First-principles data

Q: What does DFT-r2SCAN give for Cu4RbS3 (space group P4/mmm, No. 123)?
A: The calculated band gap Eg is 0.0 eV.

Task: estimate the DFT-HSE06 result for GdTe2 (space group P4/nmm).
Answer: calculated band gap Eg 0.0 eV